Compound  Space group  System  Functional  Remark  Result
Ga2Al2PAs3  Amm2, #38  point defect V_As[0] (site 1 of 2), 32-atom cell  LDA  doubtful  total spin magnetic moment of the cell 0.317 μB; largest local spin magnetic moment μ_spin 0.032 μB
Au2Cu8Si  C2/m  (100) surface, 19.0 Å film  r²SCAN  -  average distance from each atom to its closest neighbor 2.487 Å; separation of the film's two opposite outermost atomic planes 18.25 Å; minimum nearest-neighbour distance 2.381 Å
InAlBP3  Imm2  -  GGA-PBEsol  -  enthalpy of formation -0.13 eV per atom
Ti4MnRh3(110) surface  P4/mmm, #123  10.5 Å film  PET-OMat-S (machine-learned potential)  -  surface formation energy 2.00 J/m2
SrB2C2(100) surface  P4/mbm, #127  13.5 Å film  HSEsol+SOC  -  calculated energy gap 0.43 eV
CsMgTlCl6  P312, #149  -  HSE  -  calculated minimum vertical band gap 3.767 eV
Cd3Zn4Se7  R3  neutral O interstitial, 28-atom cell, from the pure elements  r²SCAN  -  E_form 0.10 eV
D0c Pt3Al  -  point defect Si_Al, 1 in 8  GGA-PBEsol  -  density of states within about 0.4 eV of the Fermi energy 0.478 states/eV per atom
TiNbC(11-20) surface  R3m, #160  7.7 Å film  WC  -  WF 3.32 eV
Sc3Au3Zn2Sn  Amm2, #38  -  PET-MAD-S 1.6 (machine-learned potential)  -  volume 18.8 A^3/atom
MoIr3  P6_3/mmc, #194  point defect Y_Ir, 1 in 18  vdW-DF3-opt1  doubtful: it includes the strain energy of another functional's geometry  substitutional energy 1.50 eV
TaIrSi  Pnma  Bi substituting for Ir, 1 in 8  HSEsol  -  density of states within about 0.4 eV of the Fermi energy 0.280 states/eV per atom